First-principles data

Task: estimate the PBEsol result for the band of the Si-C stretch of CH2 bonded to C and Si (mixed with the symmetric Si-O stretch of O bonded to two Si; skeletal bend at Si bonded to C, two Cl and O; one mode per cell) at the reacting site after the step O-H* + Si(nPr)Cl3 → O-Si(nPr)Cl2* + HCl on Q³ α-cristobalite SiO₂(101) surface (4.9 SiOH nm⁻²) (in-plane cell area of 1.6 nm²) (remark: such values missed their lab check in r2SCAN+rVV10; the product may have lower forms).
Answer: harmonic vibrational wavenumber ν̃ 762 cm⁻¹